1. InGaZnO₄ in a low-density amorphous state at 5.53 g/cm³, Zn atom (neighbours O at 1.93, 1.95, 1.98 and 2.00 Å; nearest metal Ga at 2.72 Å), undefected host, quenched structure no. 7: r2SCAN ΔSCF (remark: not checked against measurements; a learned potential made the glass) Zn 2p core-level binding energy shift relative to the Zn average in the defect-free film 0.04 eV